Simulation summary

NaNdO₂ (I4₁/amd) / r2SCAN (remark: 4f moments left out) / magnetic moment per atom 0.0 μB per atom
BaInIO₆ (P312) / r2SCAN / magnetic moment per atom 0.0 μB per atom
Ag8Zn4MnSc3F28 (Pm) / r2SCANh (remark: the magnetic order is undecided) / magnetic moment per atom 0.1 μB per atom
Sn₂As₂Te₅ (P3̄m1) / vdW-DF-cx / magnetic moment per atom 0.0 μB per atom
Sr₃Au₄Ga₄ (Immm) / r2SCAN / magnetic moment per atom 0.0 μB per atom
Ti₂W (P3̄m1) / PBEsol / magnetic moment per atom 0.0 μB per atom
Pd₃Tl₂Se₂ (R3̄m) / r2SCAN / magnetic moment per atom 0.0 μB per atom
Tl₂TiO₃ (Pnma) / r2SCAN / magnetic moment per atom 0.0 μB per atom
Ag4Ta7NbF48 (P1) / r2SCAN+D4 (remark: the magnetic order is undecided) / magnetic moment per atom 0.1 μB per atom
HfV₂O₇ (Pa3̄) / r2SCAN / magnetic moment per atom 0.0 μB per atom
Sr₁₂HgCo₅Si₁₂O₄₂ (P1) / r2SCAN+U (remark: the magnetic order is undecided) / magnetic moment per atom 0.0 μB per atom
Li₂₄CaMn₃Cl₃₂ (I4/mmm) / r2SCAN+U (remark: the magnetic order is undecided) / magnetic moment per atom 0.1 μB per atom
Al₂SiO₅ (Cmcm) / r2SCAN / magnetic moment per atom 0.0 μB per atom
Mn₄Rh₃Ga₂ (P1̄) / r2SCAN / magnetic moment per atom 0.0 μB per atom
Sr₄Ti₅Si₄O₂₂ (C2/m) / r2SCAN / magnetic moment per atom 0.0 μB per atom
Mg2Ga2Te5 (P-3m1) / r2SCAN+rVV10 / magnetic moment per atom 0.0 μB per atom
LiCa2FeN2 (P42/mnm) / r2SCAN / magnetic moment per atom 0.0 μB per atom
Sc₂Si₂O₇ (P2₁/m) / r2SCAN+rVV10 / magnetic moment per atom 0.0 μB per atom
wolframite-type MnMoO₄ / HSE06 / magnetic moment per atom 0.0 μB per atom
GeV₃O₉ (Cc) / r2SCAN+U (remark: the magnetic order is undecided) / magnetic moment per atom 0.1 μB per atom
ordered BeGe₀.₅Si₀.₅P₂ (I4̄) / r2SCAN+rVV10 / magnetic moment per atom 0.0 μB per atom
LaPt₅Ge₃ (Cmc2₁) / PBEsol / magnetic moment per atom 0.0 μB per atom
Hf9Mo4Co (P63/mmc) / r2SCAN+rVV10 / magnetic moment per atom 0.0 μB per atom
BaGa₂I₆ (R3) / HSE06+D3 / magnetic moment per atom 0.0 μB per atom
MnP-type RhAs / PBEsol / magnetic moment per atom 0.0 μB per atom
Sr(NO3)2 (Pa-3) / r2SCAN / magnetic moment per atom 0.0 μB per atom
MgTeO₄ (P2/c) / HSE06+D3 / magnetic moment per atom 0.0 μB per atom
Yb₃B₅O₁₂ (Pmna) / HSE06 (remark: the magnetic order is undecided) / magnetic moment per atom 0.1 μB per atom
CuMg₃Hg₁₂S₁₆ (I4̄3m) / r2SCAN+rVV10 / magnetic moment per atom 0.0 μB per atom
Bi₂₄OsAs₇S₄₈ (P1) / r2SCAN+rVV10 / magnetic moment per atom 0.0 μB per atom
La₃Si₂ (P4/mbm) / r2SCAN (remark: the magnetic order is undecided) / magnetic moment per atom 0.1 μB per atom
Zr48CoSi15 (P1) / LDA / magnetic moment per atom 0.0 μB per atom